tetragonal Ti2WFe (P4/mmm, no. 123)
functional: r2SCAN
3d-projected local density of states at the Fermi level per eV per titanium atom: 0.79
5d-projected local density of states at the Fermi level per eV per tungsten atom: 0.94
3d-projected local density of states at the Fermi level per eV per iron atom: 1.09

Nb3C2P (P63/mmc)
functional: r2SCAN
4d-projected local density of states at the Fermi level per eV per niobium atom: 0.71
2p-projected local density of states at the Fermi level per eV per carbon atom: 0.25
3p-projected local density of states at the Fermi level per eV per phosphorus atom: 0.21

tetragonal Hf3Co2Rh (P4/mmm, no. 123)
functional: r2SCAN
5d-projected local density of states at the Fermi level per eV per hafnium atom: 0.61
3d-projected local density of states at the Fermi level per eV per cobalt atom: 0.17
4d-projected local density of states at the Fermi level per eV per rhodium atom: 0.47

CePdGe (Pnma)
functional: r2SCAN
5d-projected local density of states at the Fermi level per eV per cerium atom: 0.23
4f-projected local density of states at the Fermi level per eV per cerium atom: 1.54
4d-projected local density of states at the Fermi level per eV per palladium atom: 0.11
4s-projected local density of states at the Fermi level per eV per germanium atom: 0.009
4p-projected local density of states at the Fermi level per eV per germanium atom: 0.22

tetragonal YMg9Pd2 (I4_1/amd, no. 141)
functional: r2SCAN
4d-projected local density of states at the Fermi level per eV per yttrium atom: 2.25
4d-projected local density of states at the Fermi level per eV per palladium atom: 0.17

monoclinic CrTiSe3 (P2_1/m, no. 11)
functional: r2SCAN
3d-projected local density of states at the Fermi level per eV per chromium atom: 0.20
3d-projected local density of states at the Fermi level per eV per titanium atom: 0.55
4p-projected local density of states at the Fermi level per eV per selenium atom: 0.063

monoclinic CsK2VBr8 (P2/m, no. 10)
functional: r²SCAN+rVV10
3d-projected local density of states at the Fermi level per eV per vanadium atom: 1.15
4p-projected local density of states at the Fermi level per eV per bromine atom: 0.076

Zr9TiIn2 (P4/mmm)
functional: r2SCAN
4d-projected local density of states at the Fermi level per eV per zirconium atom: 0.86
3d-projected local density of states at the Fermi level per eV per titanium atom: 1.05
5s-projected local density of states at the Fermi level per eV per indium atom: 0.030
5p-projected local density of states at the Fermi level per eV per indium atom: 0.30

monoclinic ZrTi2NiPd3As4 (Pm, no. 6)
functional: r2SCAN
4d-projected local density of states at the Fermi level per eV per zirconium atom: 0.20
3d-projected local density of states at the Fermi level per eV per titanium atom: 0.47
3d-projected local density of states at the Fermi level per eV per nickel atom: 0.18
4d-projected local density of states at the Fermi level per eV per palladium atom: 0.080
4s-projected local density of states at the Fermi level per eV per arsenic atom: 0.004
4p-projected local density of states at the Fermi level per eV per arsenic atom: 0.071

monoclinic Y6SbAs3P2 (C2/m, no. 12)
functional: r2SCAN
4d-projected local density of states at the Fermi level per eV per yttrium atom: 0.097
5s-projected local density of states at the Fermi level per eV per antimony atom: 0.00
5p-projected local density of states at the Fermi level per eV per antimony atom: 0.13
4s-projected local density of states at the Fermi level per eV per arsenic atom: 0.00
4p-projected local density of states at the Fermi level per eV per arsenic atom: 0.073
3p-projected local density of states at the Fermi level per eV per phosphorus atom: 0.057

cubic RhPtAuIn (F-43m, no. 216)
functional: r2SCAN
4d-projected local density of states at the Fermi level per eV per rhodium atom: 0.32
5d-projected local density of states at the Fermi level per eV per platinum atom: 0.11
5d-projected local density of states at the Fermi level per eV per gold atom: 0.092
5s-projected local density of states at the Fermi level per eV per indium atom: 0.019
5p-projected local density of states at the Fermi level per eV per indium atom: 0.13

orthorhombic ScPtGaGe (Amm2, no. 38)
functional: r2SCAN
3d-projected local density of states at the Fermi level per eV per scandium atom: 0.67
5d-projected local density of states at the Fermi level per eV per platinum atom: 0.28
4s-projected local density of states at the Fermi level per eV per gallium atom: 0.096
4p-projected local density of states at the Fermi level per eV per gallium atom: 0.20
4s-projected local density of states at the Fermi level per eV per germanium atom: 0.086
4p-projected local density of states at the Fermi level per eV per germanium atom: 0.17